DFT results

[r²SCAN+U shifted to the HSE06 gap] CaBi2NiO6 (P21/c): refractive index along c* at a wavelength of 589 nm = 2.89, index of refraction along b at a wavelength of 589 nm = 3.12, n_a(589 nm) = 3.25
[r²SCAN shifted to the HSE06 gap] scheelite-type RaMoO4: ordinary index n_o at 589 nm (E ⊥ c) = 1.97, real part of the refractive index for E ∥ c at 589 nm = 1.94
[r²SCAN+rVV10 shifted to the HSE06 gap] Ga6SnTe10 (C2): n (λ = 589 nm, E at 42° to c) = 3.63, principal refractive index at 589 nm (42° from a) = 3.78, index of refraction along b at a wavelength of 589 nm = 3.84
[r²SCAN+rVV10 shifted to the HSE06 gap] NaGdTe4 (P4/nbm): ordinary index n_o at 589 nm (E ⊥ c) = 4.76, real part of the refractive index for E ∥ c at 589 nm = 2.71
[r²SCAN shifted to the HSE06 gap] Li6SeO6 (R-3): ordinary index n_o at 589 nm (E ⊥ c) = 1.75, real part of the refractive index for E ∥ c at 589 nm = 1.78
[r²SCAN+rVV10 shifted to the HSE06 gap] Cs3Pb2Cl4F3 (Imm2): n_a(589 nm) = 1.71, index of refraction along b at a wavelength of 589 nm = 1.78, real part of the refractive index for E ∥ c at 589 nm = 1.89
[r²SCAN+rVV10 shifted to the HSE06 gap] C11H12Cl3N2O2PS (P-1): refractive index at 589 nm nearly normal to the ac plane = 1.68, n (λ = 589 nm, E at 22° to c) = 1.83, principal refractive index at 589 nm (33° from a) = 1.91
[r²SCAN shifted to the HSE06 gap] RaFe2S3 (Amm2): n_a(589 nm) = 3.89, index of refraction along b at a wavelength of 589 nm = 3.56, real part of the refractive index for E ∥ c at 589 nm = 2.65
[r²SCAN shifted to the HSE06 gap] YCrPaO6 (P312): ordinary index n_o at 589 nm (E ⊥ c) = 3.75, real part of the refractive index for E ∥ c at 589 nm = 2.55
[r²SCAN+rVV10 shifted to the HSE06 gap] KInPuCl5 (P-1): real part of the refractive index for E ∥ c at 589 nm = 1.77, principal refractive index at 589 nm (3° from a) = 1.77, refractive index at 589 nm nearly normal to the ac plane = 1.79
[r²SCAN+rVV10 shifted to the HSE06 gap] NaAcI4 (C2/m): n_a(589 nm) = 1.97, index of refraction along b at a wavelength of 589 nm = 2.00, refractive index along c* at a wavelength of 589 nm = 2.04
[r²SCAN+U shifted to the HSE06 gap] Bi4CoAl7O18 (P2): index of refraction along b at a wavelength of 589 nm = 2.04, n (λ = 589 nm, E at 24° to c) = 2.05, principal refractive index at 589 nm (24° from a) = 2.06
[r²SCAN+U shifted to the HSE06 gap] Rb6NiSi2O8 (P-1): refractive index at 589 nm for light polarized at 37° to b = 1.61, principal refractive index at 589 nm (34° from a) = 1.61, n (λ = 589 nm, E at 46° to c) = 1.67
[r²SCAN shifted to the HSE06 gap] cuprous sulfide (P43212): ordinary index n_o at 589 nm (E ⊥ c) = 3.82, real part of the refractive index for E ∥ c at 589 nm = 3.81
[r²SCAN shifted to the HSE06 gap] AgZnRhF6 (P-31c): ordinary index n_o at 589 nm (E ⊥ c) = 1.72, real part of the refractive index for E ∥ c at 589 nm = 1.70
[r²SCAN+rVV10 shifted to the HSE06 gap] C13H19NO7 (P21): index of refraction along b at a wavelength of 589 nm = 1.56, n (λ = 589 nm, E at 5° to c) = 1.69, refractive index nearly perpendicular to (100) at a wavelength of 589 nm = 1.81